DFT results

1. KGeIO6 (space group P312, No. 149): r2SCAN meta-GGA electron DOS mass m_de 0.69 m₀, effective density of states for electrons at T = 300 K 1.4e+19 cm^-3, energy separation between the two lowest conduction bands 3.23 eV, m_h 19 m₀, hole density-of-states effective mass 34 m₀, valence band effective density of states N_v at 300 K 4.9e+21 cm^-3
2. NaH6TeO6F (space group R3, No. 146): r²SCAN+rVV10 shifted to the HSE06 gap long-wavelength refractive index 1.59, clamped-ion dielectric permittivity ε(∞) 2.53, refractive index at 589 nm 1.60, long-wavelength Δn 0.008, birefringence (λ = 589 nm) 0.009, ν_d 63
3. SrCa2P (space group R-3m): r²SCAN+rVV10 width of the energy range where the principal components of Re ε differ in sign 0.00 eV, avg. Im ε_inter for λ from 800 to 2500 nm 15
4. La15Mg4Al intermetallic (space group P4/mmm, No. 123): r2SCAN meta-GGA formation energy per atom -0.02 eV/atom
5. Ca2MgPt2In3 (space group Cm): r2SCAN meta-GGA number of 5d electrons per platinum atom in filled states 9.2, Pt 5d-band center vs. E_F (occupied states) -3.29 eV, number of 5s electrons per indium atom in filled states 1.3, In 5s-band center vs. E_F (occupied states) -5.71 eV, number of 5p electrons per indium atom in filled states 2.6, In 5p-band center vs. E_F (occupied states) -2.72 eV
6. Ni3IrGa (space group P21/c): r2SCAN meta-GGA D(E_F) with spin-orbit interaction 0.82 per eV per atom
7. ScW2 intermetallic (space group Fd-3m, No. 227): r2SCAN meta-GGA formation energy per atom 0.09 eV/atom
8. CaLa3Ni8 (space group R3m): r2SCAN meta-GGA CIE L* 78, CIELAB a* 1, b* (CIELAB color) -2, C* 3
9. Ba2AlSbAs (space group P2_1/m, No. 11): r²SCAN+rVV10 average partial charge on barium by Bader partitioning 1.27 e, average partial charge on aluminum by Bader partitioning 1.18 e, average partial charge on antimony by Bader partitioning -1.79 e, average partial charge on arsenic by Bader partitioning -1.93 e
10. CaCu4P3 (calcium copper phosphide) (space group P4/mmm, No. 123): r2SCAN meta-GGA CIE L* 65, CIELAB a* 1, b* (CIELAB color) -8, C* 8
11. BaNi5 intermetallic (space group P6/mmm, No. 191): r2SCAN meta-GGA 450 nm reflectance 53 %, 550 nm reflectance 57 %, 633 nm reflectance 60 %, 650 nm reflectance 61 %
12. Ba3Pa2As2O5 (space group I4/mmm, No. 139): HSE06 hybrid DFT calculated energy band gap 1.54 eV